| Formula | Symmetry | Case | Functional | Transition level above valence band (0/-1) [eV] | Transition level below conduction band (0/-1) [eV] |
|---|---|---|---|---|---|
| CuY₃GeSe₇ | P6₃ | N on the Se site, 6c (0.09, 0.57, 0.75) | DD-RSH-CAM | 0.56 | 1.76 |